Simulation summary

Calculations on an O atom (bonded to 2 Ga and 1 Zn at 1.86 to 1.94 Å) in underdense amorphous InGaZnO4 of density 5.53 g/cm³ (pristine, quenched model 5) with LAK on r²SCAN geometries (remark: such values missed their lab check; a learned potential made the glass) yield a ¹⁷O quadrupole coupling C_Q (eQV_zz/h) of 5.36 MHz.